Calculated properties

Task: estimate the DFT-HSE06 result for an yttrium dopant on a hafnium site in m-hafnium oxide (spin magnetic moments of 1 and 0 μB in charge states 0 and -1, respectively) (remark: the same atoms are lower as another defect).
Answer: mass-weighted atomic displacement between the relaxed 0 and -1 charge states 3.34 amu^½ Å and maximum displacement of any atom between the q = 0 and q = -1 geometries 0.16 angstrom

Task: estimate the HISS result for a substitutional sulfur atom complexed with an interstitial nickel atom in diamond cubic silicon (space group Fd-3m, cubic) (spin magnetic moments of 0 and 1 μB in charge states +2 and +1, respectively).
Answer: mass-weighted atomic displacement between the relaxed +2 and +1 charge states 2.83 amu^½ Å and maximum displacement of any atom between the q = +2 and q = +1 geometries 0.35 angstrom

Task: estimate the DFT-r2SCAN result for interstitial Rh in beta-Si3N4 (space group P63/m) (net spin 1 μB at charge 0 and 0 μB at charge -1).
Answer: mass-weighted atomic displacement between the relaxed 0 and -1 charge states 4.78 amu^½ Å and maximum displacement of any atom between the q = 0 and q = -1 geometries 0.44 angstrom